First-principles data

1. amorphous InGaZnO4 (a-InGaZnO4), O atom (bonded to 1 In, 1 Ga and 2 Zn; 2.92 Å from the defect) at an O vacancy (charge 0; the missing O was bonded to 2 In and 2 Ga; nearest metals In at 1.6 Å, Ga at 2.0 Å, Ga at 2.4 Å, In at 2.6 Å and Zn at 2.9 Å): HSE06 on r2SCAN geometries (remark: such values missed their lab check; a learned potential made the glass) ¹⁷O quadrupole coupling constant (C_Q) -1.64 MHz
2. amorphous In-Ga-Zn-O (In:Ga:Zn = 2:1:1), O atom (bonded to 3 In and 1 Ga; 2.45 Å from the defect) at interstitial H (charge +1; as a hydroxyl; nearest metals Zn at 2.5 Å, Ga at 2.5 Å, In at 2.6 Å, Ga at 2.7 Å and In at 2.8 Å): r2SCAN meta-GGA (remark: such values missed their lab check; a learned potential made the glass) ¹⁷O quadrupole coupling constant (C_Q) -2.59 MHz, asymmetry parameter η of the electric field gradient tensor 0.42